Q: What does HSE06 at r2SCAN's lattice give for Hf on Al's site next to N on O's site in rhombohedral LaAlO3 (R-3c) (charge 0, C1 symmetry, local vibrational mode: the only one found about its light atoms, an asymmetric Al-N-Hf stretch) (remark: its lab check passed, but had no case like this; the structure changed as it relaxed)?
A: The vibrational frequency in the harmonic approximation is 970 1/cm.

Q: What does PBEsol give for the band of the antisymmetric Rh-O stretch of O bonded to C and three Rh (mixed with the skeletal bend at Rh bonded to O and 9 Rh; the lower in wavenumber of 2 such; one mode per cell) at the reacting site before the step OMe* + H* → MeOH (earlier: MeOH dissociates at a bond to H) on bare Rh(111) (1.0 nm² cell) (remark: such values missed their lab check in r2SCAN+rVV10)?
A: The vibrational frequency in the harmonic approximation is 316 1/cm.